Simulation summary

amorphous InGaZnO₄, Ga atom (bonded to 5 O; 2.33 Å from the defect) at interstitial H (charge -1; as a hydroxyl; nearest metals Zn at 2.3 Å, Ga at 2.3 Å, In at 2.6 Å, Ga at 2.7 Å and Ga at 3.2 Å) by r²SCAN (remark: such values missed their lab check; a learned potential made the glass; it may ionize in a larger cell; metals trap two of the electrons, and in HSE06 such forms are almost never as stable as charge +1; includes a lasting rearrangement of the glass; the sign means little, as η is near 1) → ⁷¹Ga quadrupole coupling constant (C_Q) -15.6 MHz, electric field gradient asymmetry parameter 1
amorphous Ga₂O₃, Ga atom (bonded to 5 O; 4.00 Å from the defect) at interstitial H (charge -1; as H on metal; nearest metals Ga at 1.6 Å, Ga at 2.5 Å, Ga at 2.6 Å, Ga at 2.8 Å and Ga at 3.7 Å) by r²SCAN (remark: such values missed their lab check; a learned potential made the glass; usually not the lowest form at this charge; includes a lasting rearrangement of the glass) → ⁷¹Ga quadrupole coupling constant (C_Q) 18.3 MHz, electric field gradient asymmetry parameter 0.77